| formula | symmetry | method | remark | largest local spin magnetic moment μ_spin [μB] |
|---|---|---|---|---|
| orthorhombic Na2NiCl4 | Pbam | WC+U | - | 1.732 |
| monoclinic YCo2Au2As2 | Pm | r2SCAN meta-GGA | doubtful | 1.435 |